Computed values

crystal, space group, system, theory, remark, γ_surf [J m-2]
CoAl2Si2, "C2/m, No. 12", "(010) surface plane, 5.5-Å-thick slab", vdW-DF3-opt1, doubtful: it includes the strain energy of another functional's geometry, 1.55
B5P2AsSb2, R3m, "(11-20) surface, 6.9 Å film", HSE06, doubtful: it includes the strain energy of another functional's geometry, 1.30
Sc2AsSe, "R-3m, No. 166", "(11-20) surface plane, 9.5-Å-thick slab", PBEsol, -, 1.24
Sr2AsI, R-3m, "(11-20) surface, 9.1 Å film", PET-OMAD-S (machine-learned potential), -, 0.60
YRhPdIn, F-43m, "(110) surface, 4.7 Å film", PET-OMat-S (machine-learned potential), -, 0.87
ScNbO4, C2/c, "(110) surface, 9.0 Å film", r2SCAN+D3(BJ), -, 1.27
Ta2NbGe2, "P4/mbm, No. 127", "(100) surface plane, 3.4-Å-thick slab", r2SCAN, -, 2.39
Ti4NbRu5, "P4/mmm, No. 123", "(110) surface plane, 8.7-Å-thick slab", PBEsol, -, 2.72
GeSe, "Imm2, No. 44", "(010) surface plane, 15.8-Å-thick slab", PET-OMat-S (machine-learned potential), -, 0.14
Hf2ZrC2N, "P-3m1, No. 164", "(11-20) surface plane, 8.1-Å-thick slab", r2SCAN, -, 3.47
NbCo4Al5, "P4/mmm, No. 123", "(110) surface plane, 8.0-Å-thick slab", HSE06, doubtful: it includes the strain energy of another functional's geometry, 2.39
Sr6GeN2, "C2/m, No. 12", "(110) surface plane, 9.5-Å-thick slab", PBEsol, -, 0.43
MgYPd2, "P4/mmm, No. 123", "(110) surface plane, 7.1-Å-thick slab", r2SCAN+D3(BJ), -, 1.35
AgCu2, "P3_112, No. 151", "(11-20) surface plane, 8.4-Å-thick slab", HSE06, doubtful: it includes the strain energy of another functional's geometry, 1.16
ZrNb2Mo, "P4/mmm, No. 123", "(110) surface plane, 9.1-Å-thick slab", HSE06, doubtful: it includes the strain energy of another functional's geometry, 2.03
Ca5S4Se, "C2/m, No. 12", "(100) surface plane, 11.6-Å-thick slab", HSE06, -, 1.31
BaPtAuBi2, "P2_1/m, No. 11", "(100) surface plane, 10.0-Å-thick slab", PET-OMAD-S (machine-learned potential), -, 0.48
Ti4AlC2S, P-6m2, "(11-20) surface, 6.2 Å film", r2SCAN, -, 2.40
Nb4C2SiGe, P-6m2, "(11-20) surface, 6.4 Å film", HISS, doubtful: it includes the strain energy of another functional's geometry, 2.63
Ti3Zn2N, "P4_132, No. 213", "(001) surface plane, 5.1-Å-thick slab", PBEsol, -, 2.41
AgPSe, "Pnma, No. 62", "(100) surface plane, 18.4-Å-thick slab", r2SCAN+SOC, -, 0.22
BaLaAgS3, "P2_1/m, No. 11", "(010) surface plane, 6.4-Å-thick slab", PBEsol, -, 0.81
Zr2Ni2In, "Cmmm, No. 65", "(110) surface plane, 7.5-Å-thick slab", r2SCAN, -, 2.03
K2ThAu2Te4, "C2/m, No. 12", "(100) surface plane, 8.1-Å-thick slab", PET-OMat-S (machine-learned potential), doubtful: the cell's symmetry or starting geometry may have kept it from a lower structure, 0.16